DFT results

crystal & symmetry & functional & result \\
\hline
Sn2VF6 & C2/m & r2SCAN+U+rVV10 & 46 component of the elastic stiffness tensor in Voigt notation 4.2 GPa \\
orthorhombic CsPmCdSe3 & Cmcm & r2SCAN+rVV10 & barycentre of the filled part of the Se 4p band referenced to the valence band edge E$_{v}$ -1.52 eV \\